Computed values

We ran PET-OMAD-S (machine-learned potential) on orthorhombic La3SeS2 (space group Immm, orthorhombic) and found that its transverse acoustic velocity v_T in polycrystalline form is 1.853 km s⁻¹ and its Debye temperature from elastic constants is 210.7 K.

We ran PET-OMat-S (machine-learned potential) on orthorhombic Co3Cu2AgSn2 (space group Pmm2, orthorhombic) and found that its transverse acoustic velocity v_T in polycrystalline form is 2.084 km s⁻¹ and its Debye temperature from elastic constants is 286.6 K.